DFT results

Q: What does r²SCAN+rVV10 give for Sm-doped monoclinic Hf$_{0.5}$Zr$_{0.5}$O$_2$ (P21/c) with Sm on 6.25% of cation sites and charge-compensating vacancies on 1.56% of O sites (zero stress, one Hf$_{15}$Zr$_{15}$Sm$_2$O$_{63}$ special quasirandom structure (SQS))?
A: The mean atomic charge of Sm from Bader analysis is 2.20 e, the mean atomic charge of Hf from Bader analysis is 2.72 e, the mean atomic charge of Zr from Bader analysis is 2.68 e and the mean atomic charge of O from Bader analysis is -1.35 e.